Calculated properties

Q: What does DFT (r2SCAN) give for Ti2CuAl (Cmmm)?
A: The lattice constant a is 5.399 Å, the lattice constant b is 7.721 Å, the lattice constant c is 2.894 Å, the density is 5.128 g/cm³, the mean distance to the nearest neighbour is 2.700 Å and the shortest distance from Cu to its first shell of neighbours is 2.700 Å.

Task: estimate the HSE06@PBE result for LiBiSn2O6 (P4/mmm).
Answer: calculated band gap 3.20 eV

Q: What does r2SCANh give for ScInAlN3 (P3m1) (+1% biaxial strain in the (0001) plane)?
A: The calculated band gap is 2.86 eV.

Q: What does SCAN give for ordered Mg0.25Cd0.75 (P-6m2) (remark: doubtful)?
A: The mean Fermi velocity is 10.46 10⁵ m/s.

Q: What does r2SCAN+rVV10 give for AgIn2Sn2 (I4/mmm)?
A: The density of states within about 0.2 eV of the Fermi level is 0.389 states/eV per atom.

Task: estimate the DFT-PBE result for DyLaRu6C4 (P6/mmm) (+1.2% biaxial strain in the (11-20) plane).
Answer: magnetic moment 0.41 μB per atom

Q: What does MACE-MPA-0 (machine-learned potential) give for YRh2Si2 (I4/mmm) (at 2 GPa)?
A: The volume is 16.4 Å³ per atom.

Task: estimate the DFT-PBE result for In5Bi3 (R3m) (remark: doubtful).
Answer: lattice constant a 8.840 Å

Q: What does Stillinger-Weber (force field) give for HgZn3S2Se2 (Amm2) (+1% biaxial strain in the (010) plane)?
A: The energy relative to the unstrained cell is 1.722 meV/atom and the mean in-plane stress, positive in tension is 1.213 GPa.

Task: estimate the DFT (r2SCAN) result for GaAlNP (Cm).
Answer: shortest distance from P to its first shell of neighbours 2.229 Å and longest distance from P to its first shell of neighbours 2.380 Å

Task: estimate the PBE+D3(BJ) result for Re2WMoTe8 (Pm).
Answer: calculated band gap 0.00 eV

Q: What does DFT-PBE give for Si8C7Ge (Pm) (-2.4% uniaxial strain along [001])?
A: The density of states within about 0.4 eV of the Fermi level is 0.073 states/eV per atom, the energy relative to the unstrained cell is 8.623 meV/atom and the uniaxial stress, positive in tension is -9.533 GPa.